- ScPtSb (110) deposited on Cu₃NbS₄ (110): r2SCAN+rVV10 with HSE06 band edges hole barrier from the film into the substrate 1.61 eV, electron barrier from the substrate into the film -0.191 eV
- P₂O₅ (100) deposited on BeSe (100): r2SCAN+rVV10 with HSE06 band edges hole barrier from the film into the substrate -6.27 eV, electron barrier from the substrate into the film -2.00 eV
- Zr₂N₂S (0001) deposited on GdVO₄ (100): r2SCAN+rVV10 with HSE06 band edges (remark: 4f levels left out) hole barrier from the film into the substrate 3.02 eV, electron barrier from the substrate into the film -0.00458 eV
- SrCaGe (001) deposited on SnO₂ (100): r2SCAN+rVV10 with HSE06 band edges hole barrier from the film into the substrate 3.42 eV, electron barrier from the substrate into the film 1.42 eV
- tetragonal PbTiO₃ (100) deposited on CsBr (110): r2SCAN+rVV10 with HSE06 band edges hole barrier from the film into the substrate 0.805 eV, electron barrier from the substrate into the film -1.90 eV
- ZnTe (110) deposited on Y₃Al₅O₁₂ (110): r2SCAN+rVV10 with HSE06 band edges hole barrier from the film into the substrate 2.98 eV, electron barrier from the substrate into the film -1.23 eV
- Sr₂NBr (101̄4) deposited on CuInSe₂ (110), coincidence cell 2: r2SCAN+rVV10 with HSE06 band edges hole barrier from the film into the substrate -0.728 eV, electron barrier from the substrate into the film 1.41 eV
- AgBr (100) deposited on BaTe (100): r2SCAN+rVV10 with HSE06 band edges hole barrier from the film into the substrate -0.433 eV, electron barrier from the substrate into the film -0.532 eV
- BaZrO₃ (100) deposited on BaSnO₃ (100): r2SCAN+rVV10 with HSE06 band edges hole barrier from the film into the substrate 0.174 eV, electron barrier from the substrate into the film 2.27 eV
- MgF₂ (101) deposited on PdF₄ (010): r2SCAN+rVV10 with HSE06 band edges hole barrier from the film into the substrate -0.990 eV, electron barrier from the substrate into the film 5.69 eV
- TlSbTe₂ (101̄4) deposited on tetragonal BaTiO₃ (100): r2SCAN+rVV10 with HSE06 band edges hole barrier from the film into the substrate 3.05 eV, electron barrier from the substrate into the film -0.118 eV
- Ga₂Te₅ (100) deposited on CaMg₂Sb₂ (0001): r2SCAN+rVV10 with HSE06 band edges hole barrier from the film into the substrate -1.49 eV, electron barrier from the substrate into the film -1.17 eV
- CaZn₂P₂ (101̄1) deposited on KBiS₂ (101̄1): r2SCAN+rVV10 with HSE06 band edges hole barrier from the film into the substrate 1.31 eV, electron barrier from the substrate into the film 1.11 eV
- CdTe (110) deposited on CuInS₂ (110), coincidence cell 2: r2SCAN+rVV10 with HSE06 band edges hole barrier from the film into the substrate 0.0234 eV, electron barrier from the substrate into the film 0.126 eV
- InS (100) deposited on BaSnO₃ (100): r2SCAN+rVV10 with HSE06 band edges hole barrier from the film into the substrate 1.38 eV, electron barrier from the substrate into the film 0.687 eV
- SrZn₂As₂ (101̄1) deposited on NaBr (100): r2SCAN+rVV10 with HSE06 band edges hole barrier from the film into the substrate 3.47 eV, electron barrier from the substrate into the film -0.781 eV